Calculated properties

DFT (r2SCAN) predicts that an O atom (neighbours Ga at 1.85 Å (which has 4 O), In at 2.11 Å (5 O), In at 2.13 Å (6 O)) in amorphous In-Ga-Zn oxide (In:Ga:Zn = 3:1:2) (defect-free, quenched sample 4) (remark: not checked against measurements; a learned potential made the glass) has an O 1s binding energy shift in the initial-state approximation, relative to the O mean in the pristine film of -0.30 eV. harmonic transition-state theory on optB88-vdW//rev-vdW-DF2 gives the reaction CoH(tmeda)Cl* + H* → Co(tmeda)Cl* + H2* on Al/Co-terminated CoAl(110) (tmeda: tetramethylethylenediamine) (remark: the same calculation in rev-vdW-DF2 missed its lab check on barriers) a log10 of the reverse rate constant in s⁻¹ at 300 °C, per site at unit coverages of 7.1.